Simulation summary

With BEEF-vdW, we obtain for lanthanum gold germanide (LaAu₃Ge) (No. 8) (remark: doubtful: it relaxed to a cell whose proportions differ from the given one's by over 8%) a density of states within about 0.2 eV of the Fermi energy of 0.408 states/eV per atom. With MS2, we obtain for Ag₃PSe₄ (No. 215) a density of states within about 0.2 eV of the Fermi energy of 0.124 states/eV per atom. Calculations on CdZnSn intermetallic (No. 186) with AM05 yield a density of states within about 0.2 eV of the Fermi energy of 0.376 states/eV per atom. Calculations on Pt₄Zn intermetallic (No. 87) with LDA (VWN) yield a density of states within about 0.2 eV of the Fermi energy of 1.067 states/eV per atom. With DFT-r2SCAN, we obtain for BeAg₂PbTe₃Se (No. 1) a density of states within about 0.2 eV of the Fermi energy of 0.100 states/eV per atom. Calculations on titanium gallium germanide (Ti₄GaGe) (No. 187) with DFT (LDA) yield a density of states within about 0.2 eV of the Fermi energy of 0.988 states/eV per atom. With DFT-r2SCAN, we obtain for titanium vanadium germanide (TiVGe) (No. 129) (+1.2% shear deformation between [001] and [110]) a density of states within about 0.2 eV of the Fermi energy of 0.528 states/eV per atom, a direction-averaged ωp of 3.824 eV, an orientationally averaged ρλ figure of merit of 13.67 10⁻¹⁶ Ω m², a strain-induced change in total energy of 0.629 meV/atom and a shear component of the stress tensor of 1.121 GPa. With r2SCAN+SOC, we obtain for Ta2CoAl3 (R-3m) a density of states within about 0.2 eV of the Fermi energy of 0.752 states/eV per atom. Calculations on Ti₄NiAl intermetallic (No. 97) with DFT-HSE06 yield a density of states within about 0.2 eV of the Fermi energy of 0.846 states/eV per atom. Calculations on Ni₄Zn₃Al intermetallic (No. 139) with DFT-r2SCAN yield a density of states within about 0.2 eV of the Fermi energy of 0.341 states/eV per atom. With DFT-HSE06, we obtain for zirconium monogermanide (ZrGe) (No. 225) a density of states within about 0.2 eV of the Fermi energy of 0.191 states/eV per atom and an average electron speed at the Fermi level of 5.743 10⁵ m/s. Calculations on HfZrSe3Te (P3m1) with DFT-PBEsol yield a density of states within about 0.2 eV of the Fermi energy of 0.199 states/eV per atom. With DFT-PBEsol, we obtain for NbRh₇ intermetallic (No. 225) a density of states within about 0.2 eV of the Fermi energy of 0.980 states/eV per atom, a polycrystalline shear modulus in the Voigt-Reuss-Hill approximation of 161.7 GPa, an aggregate Young's modulus Y (VRH) of 408.2 GPa, a c11 of 444.2 GPa, a c12 of 207.9 GPa and a c44 of 199.4 GPa. With LDA (VWN), we obtain for Ti₃Ru intermetallic (No. 63) a density of states within about 0.2 eV of the Fermi energy of 1.033 states/eV per atom. Calculations on Ba2TiNbO6 (Fm-3m) (at 2 GPa) with DFT-HSE06 yield a density of states within about 0.2 eV of the Fermi energy of 0.188 states/eV per atom. With DFT-PBEsol, we obtain for calcium magnesium rhodium nitride (CaMgRh₂N₂) (No. 123) a density of states within about 0.2 eV of the Fermi energy of 0.472 states/eV per atom, a polycrystalline shear modulus in the Voigt-Reuss-Hill approximation of 51.07 GPa, an aggregate Young's modulus Y (VRH) of 135.4 GPa, a c11 of 178.5 GPa, a c12 of 31.99 GPa and a c13 of 74.36 GPa.